| Crystal | Space group | Case | Functional | Remark | Result |
|---|---|---|---|---|---|
| reaction HfI4* + Si* → HfI3* + SiI* on Si-terminated HfSi(210) (axes b < c < a) | - | - | rev-vdW-DF2 | this method puts whole depositions too far uphill | reaction energy (each species adsorbed separately) 0.39 eV |
| aniline adsorbed on GaN(10-10), with one OH on each top Ga and one H on each top N | - | coverage 1.01 per nm², intact | rev-vdW-DF2//r2SCAN+rVV10 | not checked against measurements | adsorption energy (negative if bound) -0.70 eV |
| reaction Ir(hfac)(CO)2(g) + 3 O3(g) + 9/2 H2(g) → Ir(s) + CF3CHO(g) + CO2(g) + 3 CO(g) + 3 O2(g) + CH4(g) + H2O(g) + 3 HF(g) | - | hfac: hexafluoroacetylacetonate | RPBE//rev-vdW-DF2 | this method missed its lab check, putting depositions too far uphill | electronic reaction energy -11.61 eV; reaction free energy with each gas at 1 bar (200 °C) -14.98 eV; reaction free energy with each gas at 1 bar (300 °C) -15.77 eV; reaction free energy with each gas at 1 bar (400 °C) -16.54 eV |
| amorphous In-Ga oxide (In:Ga = 2:1) | - | In atom (bonded to 7 O; 3.75 Å from the defect) at interstitial H (charge -1; as a hydroxyl; nearest metals Ga at 2.3 Å, In at 2.4 Å, In at 2.5 Å, In at 2.7 Å and In at 2.8 Å) | LAK on r2SCAN geometries | such values missed their lab check, which had only other elements; a learned potential made the glass; it may ionize in a larger cell; metals trap two of the electrons, and in HSE06 such forms are almost never as stable as charge +1 | quadrupole coupling C_Q of ¹¹⁵In -187 MHz |
| gas-phase reaction Sn(CH3)4 + N2H4 → Sn(NH2NH)(CH3)3 + CH4 | - | - | ωB97X-D3(BJ) | - | Sn-N distance (new bond in the first product) 2.04 Å; Sn-N Mayer bond order (new bond in the first product) 0.89; Hirshfeld charge on the Sn in the first product 0.56 e; H-C distance (new bond in the second product) 1.10 Å; H-C Mayer bond order (new bond in the second product) 1.00 |
| NH3 adsorbed on the ZrAl3(110) surface, D0₂₃ structure, Al-terminated | - | - | detailed balance with unit sticking on optB88-vdW//rev-vdW-DF2 | the same calculation in rev-vdW-DF2 missed its lab check on binding energies | log10 of the desorption rate constant in s⁻¹ (200 °C) 6.1; log10 of the desorption rate constant in s⁻¹ (300 °C) 7.6; log10 of the desorption rate constant in s⁻¹ (400 °C) 8.6 |
| Cl-doped α-Ga2O3 (R-3c) with 2.08% of the O sites substituted (1.3×10²¹ cm⁻³) | - | periodic array of neutral dopants, at the undoped r2SCAN lattice, no spin-orbit coupling | r2SCAN | the same calculation in HSE06 missed its lab check | optical effective mass along c (undoped host with as many electrons in rigid bands) 0.454 m_e; optical effective mass perpendicular to c (undoped host with as many electrons in rigid bands) 0.431 m_e |
| HfCl3F + HCl → HfCl4 + HF TS (protolysis, gas phase) | - | singlet path | ωB97X-D3(BJ) | - | Hf-F distance (breaking bond) 2.10 Å; Hf-F Mayer bond order (breaking bond) 0.56; H-Cl distance (breaking bond) 1.51 Å; H-Cl Mayer bond order (breaking bond) 0.54; Hf-Cl distance (forming bond) 2.62 Å; Hf-Cl Mayer bond order (forming bond) 0.55 |
| HfO2 | Pca21 | Ta on Hf's site next to Y on Hf's site, charge -1, spin 1/2, about C1 symmetry, nucleus: Hf with 7 O at 2.04 to 2.24 Å, 3.47 Å from the atom with the most spin | DD-PBE0 on HSE06 geometries | hardly checked against measurements for such a metal; the electron may be partly the host's own; the isotropic part lacks core polarization | isotropic ¹⁷⁷Hf hyperfine coupling a 10.5 MHz; axial ¹⁷⁷Hf hyperfine coupling b (A∥ = a + 2b) -0.32 MHz |
| 4H-SiC | - | substitutional Mg impurity at the Si site complexed with a substitutional Cl impurity at the C site, 4H polytype, charge 0, spin 1/2, on the hexagonal site of C and the quasi-cubic site of Si, about C1 symmetry, nucleus: Si with 4 C at 1.88 to 1.89 Å and 1 Si at 2.61 Å, 2.61 Å from the atom with the most spin | DD-PBE0 on HSE06 geometries | the isotropic part lacks core polarization | isotropic ²⁹Si hyperfine coupling a -30.7 MHz; axial ²⁹Si hyperfine coupling b (A∥ = a + 2b) -1.41 MHz |
| α-cristobalite SiO2(101) slab bearing 4.9 single silanols (≡Si-OH) per square nanometer of surface | - | loss peak (mostly the O-H stretch of weakly hydrogen-bonded OH bonded to Si; the lower in wavenumber of 2 such) in the infrared difference spectrum (after less before, reacting groups only, field normal to the surface, 20 cm-1 line width) of the step O-H* + Ru(EtCp)(dmpd) → O-Ru(EtCp)* + Hdmpd (dmpd = 2,4-dimethylpentadienyl), 1.6 nm² cell | r2SCAN+rVV10 | such values missed their lab check in r2SCAN+rVV10; the product may have lower forms | harmonic wavenumber 3697 cm-1 |
| hexagonal Ti3SiC2 | #194 | Pd diffusing by the vacancy mechanism, on Si's site, paired with a vacancy of Si | r2SCAN | - | Bader charge of Pd (at the transition state) -1.22 e; magnetic moment of Pd (at the transition state) 0 μB; relaxation volume (at the transition state) 7.1 Å³; shortest Pd-Si distance (at the transition state) 2.67 Å; shortest Pd-Ti distance (at the transition state) 2.71 Å |